Computed values

- Ta2MoTe6 (No. 12): r2SCAN+rVV10 C11 51.1 GPa, C12 14.1 GPa, C13 36.5 GPa, C22 118 GPa, C23 19.8 GPa, C33 71.7 GPa
- PtCrTe4 (No. 10): r2SCAN+rVV10 C44 27.4 GPa, C55 20.0 GPa, C66 16.3 GPa, C15 0.7 GPa, C25 10.7 GPa, C35 -8.7 GPa
- MoRh6Ir2 (C2/m): r²SCAN C46 1.0 GPa
- Ni3Mn(PO4)4 (Pm): r2SCAN+U C11 160 GPa, C12 18.3 GPa, C13 47.0 GPa, C22 171 GPa, C23 19.9 GPa, C33 166 GPa
- Nb7As4 (No. 12): r²SCAN C11 300 GPa, C12 143 GPa, C13 146 GPa, C22 278 GPa, C23 129 GPa, C33 302 GPa
- MgFeF4 (No. 2): r2SCAN+U C44 30.0 GPa, C55 50.1 GPa, C66 36.5 GPa, C14 -7.3 GPa, C15 -6.1 GPa, C16 -7.6 GPa
- Cu2HgSnSe2S2 (No. 5): r²SCAN C44 32.7 GPa, C55 20.1 GPa, C66 33.0 GPa, C15 -8.5 GPa, C25 0.4 GPa, C35 7.7 GPa
- K2PtC2 (No. 164): r²SCAN C11 42.1 GPa, C12 19.3 GPa, C13 10.0 GPa, C33 352 GPa, C44 6.2 GPa, C14 -3.4 GPa
- Sc2Mn3 (No. 64): r²SCAN C44 19.2 GPa, C55 56.4 GPa, C66 45.4 GPa
- AgMnO3 (Im-3): r2SCAN+U C11 287 GPa, C12 144 GPa, C44 87.1 GPa
- Hf4Zn2CN (P-3m1): r²SCAN C11 299 GPa, C12 85.9 GPa, C13 71.3 GPa, C33 238 GPa, C44 63.3 GPa, C14 -2.4 GPa
- HfNb3C4 (Cmmm): r²SCAN C11 561 GPa, C12 126 GPa, C13 196 GPa, C22 649 GPa, C23 122 GPa, C33 566 GPa
- alpha-Tl2Te2O5: r2SCAN+rVV10 C44 26.6 GPa, C55 14.5 GPa, C66 12.0 GPa, C15 -3.9 GPa, C25 5.3 GPa, C35 -8.2 GPa
- Cu2Si2AsP3 (C2): r²SCAN C44 44.3 GPa, C55 29.3 GPa, C66 19.0 GPa, C15 -10.7 GPa, C25 -8.0 GPa, C35 11.2 GPa
- Ti3SbN (No. 63): r²SCAN C44 56.9 GPa, C55 86.1 GPa, C66 103 GPa
- TiTaN (No. 156): r²SCAN C11 457 GPa, C12 159 GPa, C13 134 GPa, C33 471 GPa, C44 120 GPa, C14 -46.2 GPa